Simulation summary

RPBE//rev-vdW-DF2 predicts that the reaction RuCl4* → RuCl3* + Cl* on Ru(0001) precovered with 9.8 O per nm² (1.02 nm² cell) has an energy barrier for the surface reaction from the adsorbed initial state of 0.31 eV, an apparent activation barrier, referenced to the gas-phase reactant of 0.13 eV and a coverage-induced shift of the transition-state energy from its clean-surface value, both relative to the gas phase of 3.76 eV.
RPBE//rev-vdW-DF2 gives the decomposition of surface-bound (CH$_3$)$_3$CNH$_2$ to surface-bound (CH$_3$)$_3$CNH and H on Mo(110) with 8.0 coadsorbed Cl atoms per nm² (periodic surface cell of 1.12 square nanometres) (remark: the layer rearranges into a higher form than its reference, and a lower one may exist; the reactant is unbound in this method, so this means little) an energy barrier for the surface reaction from the adsorbed initial state of 1.58 eV.
optB88-vdW//rev-vdW-DF2 predicts that CH$_3$CH$_2$I* → CH$_3$CHI* + H* on Cp-precovered Ir(111) (1.9 Cp/nm²) (periodic surface cell of 1.61 square nanometres) (remark: the same calculation in rev-vdW-DF2 missed its lab check on clean surfaces' barriers; the layer has a lower arrangement that the search missed; further bonds break past the saddle) has an energy barrier for the surface reaction from the adsorbed initial state of 1.12 eV and a reverse barrier height, E$_b$,rev, from products at infinite separation on the surface of 1.20 eV.
optB88-vdW//rev-vdW-DF2 predicts that the reaction Rh(acac)(cod)* → Rh(acac)* + cod* on Rh(100) (acac: acetylacetonate, cod: 1,5-cyclooctadiene) (remark: the same calculation in rev-vdW-DF2 missed its lab check; only an estimate, as no saddle converged) has an energy barrier for the surface reaction from the adsorbed initial state of 1.94 eV and an apparent activation barrier, referenced to the gas-phase reactant of -1.29 eV.